First-principles data

DFT-HSE06 gives a defect pair of Zn at the Ga position and Zn at the Ga position in zinc-blende GaP in F-43m (charge -1, spin 1/2, about C2v symmetry, nucleus: P with 2 Ga at 2.32 Å and 2 Zn at 2.39 Å, with the most spin) (remark: probably depends on the cell's size; the isotropic part lacks core polarization) a ³¹P HFC Axx (principal value of smallest magnitude) of -53.0 MHz, a median-magnitude eigenvalue of A(³¹P) of -55.5 MHz and a ³¹P HFC Azz (principal value of largest magnitude) of 226 MHz.